First-principles data

[DFT (PBEsol)] MoTe2, sheet: average in-plane Young's modulus Y_2D = 86.69 N/m
[r2SCAN meta-GGA] NiSi [Pmmn], -0.75% uniaxial strain along [100]: lowest zone-centre optic mode frequency (negative when imaginary) = 180.1 cm⁻¹